Simulation summary

| Crystal | System | Functional | Remark | Result |
|---|---|---|---|---|
| interstitial Br atom at the Si$_{0.75}$Ge$_{0.25}$-on-Si(110) interface | 1.19 x 10^14 cm^-2 | HSE06 | another sort of site lies lower; the alloy is an ordered stand-in | energy of segregation from the silicon interior to the interface -0.09 eV; segregation energy E$_{seg}$ from the Si$_{0.75}$Ge$_{0.25}$ interior 0.01 eV; energy to move the dopant from the silicon interior to the Si$_{0.75}$Ge$_{0.25}$ interior -0.11 eV |
| Al$_{0.3125}$Ga$_{0.6875}$As$_{0.9375}$Sb$_{0.0625}$/Hg$_{0.4375}$Zn$_{0.5}$Mg$_{0.0625}$S$_{0.875}$Te$_{0.125}$ heterojunction, coherently strained to (110)-oriented GaAs | - | HSE06 + spin-orbit coupling | - | barrier height for holes going from the first layer to the second layer 0.676 eV; calculated energy gap of the first layer 1.569 eV; calculated energy gap of the second layer 1.377 eV |